DFT results

When NbGe₂ (niobium digermanide) in Fddd, no. 70 is calculated with r2SCAN, the V/N is 16 Å^3/atom.

We ran HSE06 on YGaCO in R-3m (on the lattice of YAlCO) (remark: without LO-TO splitting) and found that its highest phonon wavenumber at q = 0 (without LO–TO splitting) is 698 1/cm.